Computed values

At the r2SCAN level, neutral Au on the Mg site (11-fold site) in ZnAu2Mg4 (R-3m) (28-atom simulation cell, with respect to the elemental phases) shows a defect formation energy of 0.22 eV.
At the PBEsol level, neutral interstitial B in VB3 (R-3m) (V-rich environment, 32 atoms per supercell) shows a defect formation energy of 2.82 eV.